Relaxed structures from a DFT study of a Si vacancy near the interface of ZrO2/SiO2 on Si(001)

They can include metastable forms and reference structures, such as a clean host or a free molecule. Learned potentials proposed many of the starting structures, and made any amorphous part.

A periodic cell (H4O130Si121Zr33, charge +1, net moment 1 μB), relaxed in r2SCAN:
288
Lattice="10.8885 0 0 0 10.8885 0 1.0815 -0.3679 38.1182" pbc="T T T"
O 2.878 2.716 0.182
O 8.342 8.099 0.249
Si 4.057 3.842 0.309
Si 9.482 9.258 0.304
Si 1.613 1.72 0.437
Si 2.023 7.029 0.404
Si 4.124 9.369 0.445
Si 7.223 6.955 0.529
Si 7.534 1.786 0.588
Si 9.206 3.564 0.632
Si 2.846 0.036 1.638
Si 0.266 8.131 1.575
Si 8.501 0.009 1.746
Si 5.697 2.765 1.677
Si 3.05 5.445 1.749
Si 8.333 5.366 1.831
Si 5.653 8.179 1.775
Si 0.122 2.747 1.881
Si 4.293 1.361 3.001
Si 9.813 6.774 3.03
Si 1.553 9.514 3.028
Si 1.581 4.141 3.099
Si 7.054 9.558 3.078
Si 9.803 1.28 3.224
Si 6.947 4.083 3.188
Si 4.362 6.786 3.159
Si 5.648 0.011 4.416
Si 2.949 2.721 4.402
Si 8.425 8.145 4.393
Si 2.934 8.171 4.418
Si 8.367 2.687 4.473
Si 0.244 5.472 4.481
Si 0.275 10.817 4.52
Si 5.663 5.446 4.563
Si 7.002 1.342 5.82
Si 1.623 1.356 5.812
Si 4.27 4.06 5.833
Si 9.747 4.075 5.804
Si 1.606 6.824 5.829
Si 7.078 6.816 5.83
Si 4.305 9.524 5.796
Si 9.758 9.47 5.821
Si 8.382 -0.041 7.142
Si 2.965 0.002 7.185
Si 0.228 2.71 7.154
Si 5.652 2.713 7.173
Si 8.405 5.43 7.197
Si 2.954 5.452 7.191
Si 0.227 8.136 7.197
Si 5.685 8.168 7.167
Si 9.731 1.33 8.491
Si 1.568 4.098 8.517
Si 7.006 4.068 8.541
Si 1.589 9.513 8.531
Si 7.046 9.511 8.543
Si 4.323 1.361 8.553
Si 4.36 6.785 8.559
Si 9.762 6.783 8.569
Si 5.701 -0.007 9.89
Si 11.078 -0.029 9.861
Si 8.346 2.66 9.857
Si 2.959 2.773 9.857
Si 11.099 5.411 9.922
Si 8.392 8.143 9.925
Si 2.975 8.16 9.879
Si 5.723 5.438 9.978
Si 1.588 1.36 11.111
Si 9.688 4.003 11.199
Si 1.593 6.808 11.235
Si 4.376 9.504 11.232
Si 7.004 1.343 11.308
Si 4.287 4.107 11.304
Si 9.715 9.517 11.293
Si 7.141 6.77 11.385
Si 2.987 0.063 12.429
Si 11.086 2.637 12.467
Si 11.18 8.216 12.562
Si 8.36 -0.022 12.702
Si 5.615 2.708 12.653
Si 2.926 5.51 12.657
Si 5.691 8.125 12.674
Si 8.495 5.32 12.751
Si 1.335 4.209 13.785
Si 1.664 9.631 13.791
Si 4.172 1.393 13.949
Si 9.77 1.335 13.963
Si 6.926 4.048 14.032
Si 4.232 6.92 14.098
Si 6.911 9.583 14.11
Si 10.21 5.319 14.507
Si 2.483 2.641 15.119
Si 0.535 0.215 15.205
Si 8.593 2.907 15.212
Si 5.824 5.728 15.322
H 10.373 6.6 15.256
Si 3.256 8.784 15.274
Si 5.015 10.485 15.297
O 9.594 4.186 15.558
O 1.494 1.46 15.663
O 7.124 6.724 15.7
Si 7.928 8.087 15.755
O 3.062 3.375 16.44
O 8.174 2.141 16.586
O 11.185 10.265 16.594
H 5.379 -0.006 16.686
O 2.467 8.658 16.732
O 5.154 5.485 16.78
O 8.845 8.161 17.058
Si 1.279 9.404 17.582
O 6.493 3.592 17.885
Si 2.598 3.436 17.998
O 10.061 5.973 17.962
Si 7.87 2.752 18.064
O 1.082 4.055 18.067
Si 5.34 4.688 18.177
Si 9.794 7.53 18.289
O 11.198 8.31 18.272
O 9.243 3.534 18.472
O 2.664 1.954 18.609
Si 10.516 4.554 18.65
O 3.847 4.254 18.663
O 1.984 10.315 18.705
O 7.455 1.586 19.071
O 5.979 5.604 19.342
Si 2.081 0.801 19.572
O 8.995 7.747 19.689
O 0.58 1.289 19.955
O 6.662 10.132 20.035
O 10.729 4.81 20.218
Si 7.547 0.59 20.335
O 9.142 0.282 20.478
O 2.973 0.598 20.894
Si 6.416 5.237 20.868
Si 10.399 1.05 21.124
O 7.865 4.582 21.108
Si 9.219 8.04 21.289
Zr 5.988 8.86 21.398
O 5.328 4.189 21.492
O 6.403 6.706 21.566
O 10.429 8.983 21.569
O 7.106 1.233 21.736
O 3.287 5.772 21.739
O 10.043 2.446 21.931
Zr 9.761 4.501 21.876
O 4.139 8.251 21.928
O 9.357 6.639 22.14
O 7.89 8.646 22.099
O 2.907 3.155 22.207
O 1.554 7.673 22.245
Si 3.937 4.384 22.264
O 11.035 0.297 22.413
Si 3.033 7.192 22.458
O 5.333 10.355 22.66
Zr 3.211 1.042 22.83
O 11.338 4.832 23.201
Zr 0.699 9.235 23.194
Zr 7.611 6.672 23.417
O 2.586 9.972 23.361
Zr 6.612 0.879 23.647
O 4.927 1.994 23.703
O 1.643 1.816 23.808
O 3.891 4.611 23.916
O 6.497 5.046 23.921
O 8.892 4.891 23.999
Zr 10.458 1.549 24.062
O 8.442 2.018 24.096
O 3.365 7.222 24.125
O 5.903 7.659 24.113
Zr 1.89 3.838 24.231
Zr 4.439 9.231 24.248
Zr 10.454 6.034 24.835
O 11.488 7.848 24.775
O 10.669 10.617 24.847
O 8.758 7.481 24.877
O 6.27 10.16 24.978
Zr 7.55 3.646 25.144
Zr 5.054 5.961 25.092
O 3.75 0.321 25.183
O 11.021 3.108 25.337
O 1.413 5.481 25.562
O 6.622 1.692 25.664
Zr 4.572 2.224 25.864
O 2.742 3.039 25.99
O 5.622 4.036 26.044
Zr 2.158 7.318 26.143
O 3.75 8.758 26.154
O 6.733 6.285 26.437
O 3.784 6.031 26.64
O 8.622 9.781 26.632
O 9.812 6.009 26.714
Zr 6.821 -0.223 26.884
Zr 8.324 7.606 26.898
Zr 10.54 10.425 26.926
O 1.504 0.8 27.005
O 8.032 3.76 27.049
O 1.314 9.136 27.015
Zr 3.06 10.471 27.048
O 9.956 1.48 27.146
Zr 0.964 2.751 27.252
O 4.753 0.874 27.482
O 6.512 8.828 27.706
Zr 6.529 4.916 28.026
O 10.006 7.97 28.144
O 1.893 6.857 28.198
O 7.311 1.129 28.336
O 10.428 3.942 28.34
O 2.288 3.754 28.457
Zr 8.932 2.492 28.566
O 4.939 3.644 28.57
Zr 3.38 5.47 28.648
O 8.051 6.199 28.686
Zr 9.99 5.888 28.904
O 5.236 6.384 29.001
O 2.84 9.665 29.021
O 10.643 10.354 29.037
Zr 0.87 8.534 29.147
Zr 5.639 1.869 29.376
O 0.891 1.891 29.534
O 7.328 3.47 29.572
Zr 5.808 8.326 29.564
O 5.442 10.497 29.842
O 3.743 1.504 30.043
O 11.072 6.982 30.294
Zr 2.356 2.962 30.378
O 9.262 1.864 30.476
O 2.889 5.113 30.537
O 7.42 8.204 30.574
Zr 3.622 10.355 30.702
Zr 10.909 0.495 30.783
O 9.577 4.661 30.931
O 4.46 8.479 31.099
O 0.991 9.392 31.064
O 5.87 2.502 31.435
Zr 7.945 3.254 31.596
O 1.972 0.899 31.801
O 1.074 3.692 31.876
Si 7.726 8.418 32.147
O 3.542 3.395 32.25
Si 10.6 4.52 32.164
O 7.094 4.955 32.273
O 9.192 7.877 32.427
Zr 11.191 7.913 32.352
O 9.892 0.07 32.485
O 2.441 7.229 32.463
O 7.458 9.967 32.511
Si 4.858 2.606 32.71
Zr 2.547 5.193 32.666
O 7.836 1.716 32.846
O 11.246 5.844 32.814
O 3.207 9.855 32.905
O 6.533 7.599 32.977
Si 8.418 0.245 33.129
O 4.281 1.129 33.094
Si 2.763 0.499 33.186
O 4.757 5.947 33.186
Zr 4.098 7.981 33.194
O 9.786 3.616 33.282
Si 6.403 5.948 33.309
O 5.463 3.317 34.052
O 11.221 8.732 34.167
O 1.94 0.795 34.51
O 2.43 5.206 34.633
O 7.215 5.831 34.721
O 8.275 0.063 34.753
Si 10.004 3.446 34.936
O 3.422 7.614 35.048
O 11.526 2.89 35.291
O 3.505 2.545 35.543
O 8.811 2.512 35.466
O 9.663 4.915 35.511
O 9.271 7.47 35.468
Si 1.974 1.961 35.645
Si 5.133 2.797 35.576
Si 10.766 8.141 35.59
O 6.219 1.571 35.732
Si 8.507 6.057 35.688
Si 2.443 6.451 35.663
Si 7.832 1.244 35.761
O 11.831 6.984 35.97
O 5.458 3.799 36.83
O 10.816 9.225 36.833
O 1.884 1.261 37.11
O 2.877 5.867 37.122
O 7.882 5.985 37.19
O 8.178 0.775 37.263
H 10.78 3.629 37.428
H 5.859 9.572 37.356
O 4.124 7.864 38.093

A periodic cell (H4O130Si121Zr33, charge +1, net moment 1 μB), relaxed in r2SCAN:
288
Lattice="10.8885 0 0 0 10.8885 0 1.0815 -0.3679 38.1182" pbc="T T T"
O 2.87 2.667 0.175
O 8.333 8.047 0.248
Si 4.045 3.796 0.308
Si 9.467 9.212 0.306
Si 1.599 1.677 0.425
Si 2.008 6.986 0.397
Si 7.205 6.912 0.523
Si 4.113 9.325 0.454
Si 7.518 1.739 0.583
Si 9.189 3.515 0.634
Si 2.826 -0.011 1.639
Si 0.249 8.08 1.576
Si 5.68 2.711 1.678
Si 3.029 5.395 1.744
Si 8.479 10.847 1.745
Si 8.307 5.314 1.827
Si 5.638 8.127 1.781
Si 0.107 2.692 1.879
Si 4.278 1.306 3.005
Si 9.79 6.72 3.027
Si 1.538 9.459 3.031
Si 1.567 4.084 3.098
Si 7.039 9.502 3.083
Si 9.789 1.223 3.224
Si 6.933 4.021 3.192
Si 4.344 6.729 3.159
Si 2.933 2.663 4.407
Si 2.915 8.111 4.424
Si 8.409 8.089 4.403
Si 5.63 10.837 4.421
Si 8.351 2.619 4.482
Si 0.216 5.408 4.473
Si 0.257 10.758 4.525
Si 5.648 5.386 4.563
Si 1.61 1.293 5.819
Si 6.991 1.262 5.834
Si 4.26 3.998 5.836
Si 9.731 4.011 5.812
Si 1.571 6.759 5.822
Si 7.061 6.752 5.836
Si 9.742 9.413 5.834
Si 4.29 9.459 5.805
Si 2.95 -0.067 7.195
Si 0.205 2.637 7.163
Si 5.644 2.642 7.174
Si 2.919 5.385 7.174
Si 8.39 5.369 7.206
Si 5.665 8.096 7.179
Si 11.091 8.068 7.206
Si 8.363 10.767 7.18
Si 9.719 1.263 8.521
Si 1.557 4.025 8.513
Si 7.001 3.993 8.542
Si 4.304 6.72 8.544
Si 1.571 9.437 8.537
Si 4.326 1.286 8.556
Si 9.738 6.723 8.594
Si 7.038 9.402 8.585
Si 2.938 2.681 9.849
Si 5.708 -0.075 9.902
Si 8.355 2.621 9.89
Si 5.645 5.342 9.921
Si 11.11 5.36 9.913
Si 2.959 8.1 9.901
Si 11.05 10.755 9.877
Si 8.357 8.018 10.017
Si 1.585 1.257 11.098
Si 9.725 3.981 11.22
Si 4.365 9.455 11.246
Si 7.027 1.274 11.321
Si 4.282 4.004 11.294
Si 1.574 6.756 11.258
Si 6.987 6.587 11.402
Si 9.693 9.453 11.352
Si 11.092 2.53 12.441
Si 2.988 0.006 12.465
Si 5.586 2.577 12.61
Si 2.899 5.386 12.631
Si 5.702 8.102 12.68
Si 11.116 8.1 12.653
Si 8.334 -0.075 12.777
Si 8.457 5.25 12.756
Si 1.477 3.939 13.766
Si 1.623 9.59 13.801
Si 4.272 1.257 14.018
Si 9.757 1.355 14.008
O 7.949 4.172 13.972
Si 9.791 6.726 14.027
Si 4.107 6.938 13.991
Si 6.998 9.416 14.207
Si 8.92 3.313 15.036
Si 10.76 4.913 15.128
Si 0.53 0.196 15.24
Si 2.626 2.493 15.158
Si 3.222 8.788 15.306
Si 5.102 10.343 15.321
Si 8.254 7.78 15.485
Si 5.543 6.164 15.587
O 1.578 1.36 15.711
O 7.05 6.633 15.736
O 8.076 2.804 16.343
H 0.609 5.321 16.329
O 3.044 3.359 16.476
O 11.154 10.236 16.618
H 5.387 -0.135 16.726
O 2.439 8.628 16.757
O 4.982 5.56 16.929
O 8.826 8.055 16.997
Si 1.234 9.362 17.608
Si 7.851 2.895 17.963
Si 2.572 3.377 18.034
O 6.431 3.684 18.049
O 10.004 5.936 18.04
O 1.065 3.987 18.178
Si 5.245 4.729 18.318
Si 9.727 7.516 18.261
O 11.161 8.258 18.276
O 9.257 3.517 18.51
O 2.669 1.875 18.582
Si 10.512 4.548 18.736
O 1.937 10.259 18.744
O 7.519 1.543 18.78
O 3.778 4.213 18.756
O 5.851 5.719 19.425
Si 2.054 0.764 19.574
O 8.933 7.78 19.666
O 0.568 1.301 19.944
O 6.639 10.197 19.935
Si 7.514 0.677 20.172
O 10.732 4.841 20.288
O 9.097 0.364 20.428
O 2.947 0.593 20.896
Si 6.387 5.298 20.913
Si 10.362 1.095 21.097
O 7.839 4.636 21.075
Si 9.188 8.081 21.256
Zr 5.99 8.927 21.313
O 5.323 4.22 21.523
O 10.418 9.006 21.52
O 7.019 1.358 21.553
O 6.392 6.764 21.61
O 3.296 5.815 21.726
O 10.032 2.492 21.906
Zr 9.71 4.537 21.909
O 4.162 8.298 21.955
O 9.314 6.694 22.135
O 7.867 8.726 22.058
O 2.876 3.2 22.193
O 1.564 7.721 22.206
Si 3.916 4.419 22.265
O 10.969 0.323 22.391
Si 3.038 7.235 22.445
O 5.353 10.397 22.581
Zr 3.173 1.081 22.819
O 11.312 4.888 23.204
Zr 0.683 9.264 23.155
O 2.564 10.01 23.336
Zr 7.591 6.744 23.437
Zr 6.603 0.966 23.513
O 4.908 2.037 23.639
O 1.6 1.855 23.776
O 3.867 4.642 23.916
O 6.483 5.095 23.91
Zr 10.431 1.577 24.045
O 8.416 2.076 24.013
O 8.871 4.948 24
O 3.358 7.252 24.11
Zr 1.858 3.878 24.219
O 5.898 7.704 24.167
Zr 4.448 9.275 24.195
O 11.486 7.882 24.742
Zr 10.442 6.081 24.834
O 10.654 10.647 24.825
O 8.762 7.54 24.884
O 6.271 10.246 24.886
O 3.734 0.371 25.13
Zr 7.526 3.688 25.133
Zr 5.039 5.997 25.088
O 10.995 3.143 25.321
O 6.609 1.748 25.587
O 1.4 5.519 25.559
Zr 4.56 2.257 25.811
O 2.723 3.063 25.963
O 5.601 4.071 26.035
Zr 2.156 7.363 26.118
O 3.743 8.813 26.107
O 6.734 6.306 26.431
O 3.773 6.078 26.631
O 8.611 9.816 26.606
O 9.797 6.041 26.711
Zr 6.814 -0.178 26.805
Zr 8.31 7.644 26.898
Zr 10.531 10.451 26.902
O 1.49 0.83 26.976
O 8.014 3.787 27.036
O 1.306 9.165 26.99
Zr 3.052 10.509 27.014
O 9.94 1.505 27.114
Zr 0.95 2.78 27.232
O 4.743 0.915 27.432
O 6.488 8.884 27.662
Zr 6.519 4.947 28.025
O 9.991 8.005 28.133
O 1.888 6.896 28.178
O 7.288 1.164 28.279
O 10.41 3.963 28.323
O 2.273 3.79 28.431
Zr 8.916 2.51 28.541
O 4.925 3.688 28.575
Zr 3.37 5.505 28.633
O 8.041 6.226 28.688
Zr 9.979 5.91 28.891
O 5.224 6.427 28.98
O 2.837 9.7 28.988
O 10.641 10.383 29.013
Zr 0.863 8.558 29.125
Zr 5.627 1.891 29.349
O 0.88 1.919 29.51
Zr 5.791 8.376 29.529
O 7.319 3.485 29.555
O 5.428 10.538 29.822
O 3.726 1.53 30.008
O 11.065 7.004 30.273
O 9.246 1.872 30.448
Zr 2.348 2.991 30.35
O 2.871 5.141 30.517
O 7.402 8.239 30.54
Zr 3.604 10.384 30.68
Zr 10.9 0.518 30.758
O 9.57 4.67 30.923
O 0.987 9.411 31.042
O 4.45 8.512 31.074
O 5.865 2.505 31.417
Zr 7.938 3.262 31.579
O 1.963 0.916 31.777
O 1.07 3.707 31.861
Si 7.713 8.435 32.115
O 3.544 3.416 32.218
Si 10.594 4.531 32.156
O 7.081 4.96 32.255
Zr 11.179 7.93 32.332
O 2.431 7.245 32.444
O 9.181 7.893 32.389
O 9.885 0.078 32.459
O 7.448 9.981 32.489
Zr 2.542 5.208 32.647
Si 4.849 2.617 32.69
O 7.836 1.728 32.833
O 11.238 5.861 32.797
O 6.527 7.609 32.947
O 3.189 9.868 32.886
Si 8.413 0.253 33.108
O 4.264 1.142 33.07
Si 2.747 0.512 33.166
O 4.746 5.963 33.161
Zr 4.085 7.997 33.174
O 9.787 3.621 33.275
Si 6.393 5.961 33.287
O 5.448 3.318 34.041
O 11.199 8.731 34.157
O 1.92 0.802 34.488
O 2.427 5.205 34.612
O 8.277 0.059 34.731
O 7.2 5.839 34.701
Si 9.999 3.444 34.929
O 3.415 7.614 35.031
O 11.521 2.893 35.289
O 3.498 2.532 35.534
O 8.811 2.501 35.458
O 9.647 4.909 35.505
O 9.257 7.461 35.459
Si 1.964 1.954 35.636
Si 5.126 2.784 35.563
Si 2.438 6.446 35.645
Si 10.752 8.13 35.58
Si 7.83 1.234 35.745
O 6.216 1.56 35.706
Si 8.489 6.05 35.677
O 11.824 6.975 35.947
O 5.448 3.767 36.831
O 10.8 9.196 36.838
O 1.875 1.238 37.094
O 2.865 5.848 37.101
O 8.167 0.752 37.245
O 7.858 5.966 37.176
H 10.762 3.577 37.429
H 5.853 9.529 37.367
O 4.114 7.821 38.099

A periodic cell (H4O130Si121Zr33), relaxed in r2SCAN:
288
Lattice="10.8885 0 0 0 10.8885 0 1.0815 -0.3679 38.1182" pbc="T T T"
O 2.833 2.719 0.168
O 8.292 8.101 0.228
Si 4.016 3.841 0.307
Si 9.437 9.256 0.298
Si 1.57 1.722 0.432
Si 1.978 7.03 0.401
Si 7.173 6.959 0.517
Si 4.075 9.372 0.454
Si 7.489 1.783 0.588
Si 9.156 3.562 0.634
Si 2.794 0.037 1.643
Si 0.214 8.126 1.572
Si 8.451 0.004 1.746
Si 5.649 2.76 1.677
Si 3.002 5.443 1.746
Si 8.272 5.365 1.823
Si 5.603 8.174 1.776
Si 0.074 2.741 1.88
Si 4.243 1.362 3.002
Si 9.748 6.772 3.023
Si 1.497 9.512 3.032
Si 1.53 4.138 3.099
Si 7.002 9.554 3.079
Si 9.751 1.277 3.23
Si 6.894 4.082 3.194
Si 4.309 6.783 3.163
Si 5.593 0.008 4.415
Si 2.897 2.717 4.406
Si 8.369 8.141 4.399
Si 2.876 8.167 4.424
Si 8.312 2.684 4.485
Si 0.174 5.467 4.468
Si 0.22 10.812 4.531
Si 5.607 5.442 4.575
Si 1.578 1.349 5.821
Si 6.938 1.335 5.829
Si 4.209 4.055 5.846
Si 9.698 4.073 5.817
Si 1.52 6.823 5.818
Si 7.022 6.815 5.843
Si 4.247 9.528 5.798
Si 9.697 9.465 5.832
Si 2.91 -0.009 7.207
Si 8.321 -0.046 7.153
Si 5.581 2.694 7.192
Si 11.074 2.702 7.164
Si 2.851 5.444 7.172
Si 8.355 5.43 7.21
Si 11.055 8.136 7.216
Si 5.619 8.177 7.17
Si 9.7 1.312 8.491
Si 1.516 4.082 8.55
Si 6.954 4.052 8.53
Si 4.227 6.807 8.505
Si 4.255 1.344 8.599
Si 9.708 6.786 8.6
Si 1.529 9.51 8.562
Si 6.981 9.516 8.561
Si 8.327 2.646 9.839
Si 5.567 5.436 9.845
Si 5.643 -0.015 9.941
Si 11.02 -0.041 9.903
Si 2.877 2.738 9.923
Si 2.904 8.157 9.921
Si 8.331 8.157 9.947
Si 11.058 5.413 9.953
Si 1.472 1.359 11.217
Si 9.626 4.008 11.216
Si 6.913 6.761 11.224
Si 7.021 1.338 11.311
Si 4.27 4.105 11.287
Si 1.55 6.792 11.296
Si 4.305 9.495 11.294
Si 9.658 9.538 11.352
Si 2.951 0.087 12.504
Si 8.097 5.22 12.503
Si 10.926 2.635 12.597
Si 5.82 2.89 12.585
Si 11.015 8.107 12.633
Si 2.937 5.474 12.689
Si 5.659 8.101 12.698
Si 8.296 -0.012 12.81
Si 1.455 4.031 13.799
Si 1.592 9.566 13.82
Si 9.541 6.668 13.879
Si 4.365 1.414 13.955
Si 4.387 6.713 14.149
Si 9.535 1.464 14.206
Si 6.971 9.441 14.196
Si 2.635 2.529 15.105
Si 10.825 5.191 15.118
Si 5.065 10.401 15.246
Si 0.488 0.216 15.256
O 7.071 4.184 15.312
Si 3.284 8.688 15.254
Si 6.076 5.51 15.521
Si 8.221 7.803 15.493
O 1.605 1.358 15.609
Si 8.39 3.207 15.689
O 9.735 4.151 15.824
O 7.053 6.743 15.907
H 0.706 5.937 16.142
O 3.055 3.338 16.455
H 5.344 -0.102 16.662
O 2.504 8.626 16.729
O 11.222 10.274 16.668
O 5.171 5.265 16.84
O 8.968 8.1 16.939
Si 1.312 9.343 17.591
Si 7.907 2.757 17.996
Si 2.575 3.373 17.999
O 1.064 3.993 18.102
O 10.009 5.92 18.051
O 6.429 3.422 18.223
Si 9.796 7.518 18.221
Si 5.297 4.577 18.285
O 11.249 8.226 18.268
O 2.643 1.87 18.562
O 9.267 3.463 18.613
O 3.786 4.18 18.744
Si 10.521 4.521 18.707
O 7.681 1.355 18.778
O 2.017 10.215 18.755
O 5.912 5.593 19.386
Si 2.075 0.738 19.547
O 9.005 7.789 19.642
O 0.567 1.228 19.917
O 6.679 10.102 19.957
Si 7.571 0.568 20.196
O 10.787 4.799 20.268
O 9.13 0.245 20.557
O 2.963 0.599 20.885
Si 6.401 5.212 20.886
Si 10.414 1.029 21.113
O 7.858 4.577 21.132
Si 9.221 8.037 21.24
Zr 6.003 8.835 21.305
O 7.03 1.301 21.537
O 5.33 4.153 21.526
O 6.384 6.685 21.583
O 10.422 8.976 21.583
O 3.31 5.769 21.741
O 10.078 2.432 21.919
Zr 9.757 4.491 21.872
O 4.163 8.253 21.968
O 9.349 6.637 22.104
O 7.879 8.634 22.05
O 2.866 3.169 22.206
O 1.571 7.669 22.232
Si 3.929 4.369 22.267
O 11.094 0.3 22.398
Si 3.047 7.186 22.457
O 5.394 10.327 22.576
Zr 3.164 1.046 22.805
O 11.332 4.849 23.207
Zr 0.709 9.228 23.176
O 2.6 9.968 23.343
Zr 7.615 6.671 23.391
Zr 6.614 0.92 23.487
O 4.912 1.981 23.618
O 1.633 1.83 23.826
O 3.893 4.586 23.925
O 6.5 5.042 23.922
Zr 10.458 1.551 24.036
O 8.436 2.025 24.01
O 8.892 4.902 23.994
O 3.372 7.204 24.123
O 5.919 7.65 24.139
Zr 1.876 3.851 24.231
Zr 4.476 9.229 24.185
Zr 10.454 6.044 24.827
O 11.494 7.85 24.764
O 10.661 10.618 24.823
O 8.76 7.488 24.861
O 6.279 10.209 24.889
O 3.747 0.342 25.143
Zr 7.551 3.644 25.125
Zr 5.059 5.962 25.087
O 11.001 3.114 25.329
O 6.617 1.717 25.572
O 1.409 5.489 25.568
Zr 4.569 2.232 25.785
O 2.738 3.042 25.988
O 5.623 4.039 26.051
Zr 2.172 7.333 26.123
O 3.756 8.783 26.106
O 6.728 6.3 26.441
O 3.788 6.045 26.635
O 8.619 9.788 26.594
O 9.799 6.018 26.705
Zr 6.828 -0.192 26.795
Zr 8.32 7.618 26.875
Zr 10.541 10.424 26.899
O 1.496 0.805 26.981
O 8.026 3.768 27.033
O 1.323 9.147 26.99
Zr 3.068 10.49 27.002
O 9.944 1.477 27.123
Zr 0.96 2.756 27.237
O 4.749 0.915 27.433
O 6.489 8.881 27.664
Zr 6.526 4.931 28.019
O 10.008 7.991 28.114
O 1.901 6.878 28.182
O 7.29 1.151 28.278
O 10.416 3.947 28.323
O 2.27 3.779 28.443
Zr 8.921 2.495 28.536
O 4.924 3.695 28.597
Zr 3.387 5.486 28.638
O 8.052 6.212 28.681
Zr 9.988 5.897 28.88
O 5.233 6.423 28.986
O 2.85 9.683 28.988
O 10.644 10.365 29.015
Zr 0.875 8.544 29.121
Zr 5.624 1.88 29.344
O 0.882 1.903 29.513
Zr 5.789 8.372 29.523
O 7.32 3.471 29.551
O 5.427 10.54 29.829
O 3.723 1.526 30.01
O 11.064 6.998 30.27
O 9.248 1.864 30.449
Zr 2.344 2.984 30.357
O 2.869 5.136 30.524
O 7.403 8.245 30.534
Zr 3.6 10.381 30.68
Zr 10.898 0.507 30.757
O 9.568 4.666 30.917
O 0.996 9.405 31.04
O 4.452 8.512 31.078
O 5.859 2.504 31.417
Zr 7.934 3.259 31.572
O 1.96 0.914 31.78
O 1.063 3.704 31.865
Si 7.712 8.433 32.109
O 3.536 3.412 32.223
Si 10.589 4.531 32.153
O 7.075 4.958 32.247
Zr 11.178 7.929 32.328
O 2.427 7.245 32.442
O 9.179 7.888 32.381
O 9.882 0.074 32.463
O 7.448 9.977 32.497
Zr 2.537 5.207 32.649
Si 4.846 2.617 32.691
O 7.832 1.725 32.826
O 11.234 5.86 32.794
O 6.523 7.606 32.936
O 3.187 9.87 32.891
Si 8.411 0.253 33.112
O 4.262 1.143 33.075
Si 2.745 0.514 33.169
O 4.741 5.962 33.158
Zr 4.083 7.998 33.17
O 9.774 3.63 33.272
Si 6.388 5.959 33.279
O 5.442 3.327 34.038
O 11.189 8.745 34.147
O 1.914 0.81 34.489
O 2.419 5.22 34.615
O 8.265 0.073 34.736
O 7.194 5.843 34.693
Si 9.985 3.458 34.927
O 3.408 7.626 35.026
O 11.508 2.905 35.28
O 8.793 2.519 35.45
O 9.246 7.477 35.444
O 3.484 2.548 35.525
O 9.636 4.925 35.501
Si 1.951 1.968 35.634
Si 5.112 2.802 35.563
Si 2.427 6.465 35.647
Si 10.739 8.151 35.572
Si 7.814 1.251 35.748
O 6.201 1.577 35.706
Si 8.478 6.068 35.673
O 11.811 6.997 35.937
O 5.429 3.794 36.824
O 10.782 9.224 36.823
O 1.854 1.264 37.093
O 2.847 5.879 37.106
O 8.149 0.783 37.249
O 7.839 5.998 37.167
H 10.725 3.617 37.425
H 5.811 9.577 37.364
O 4.074 7.87 38.091
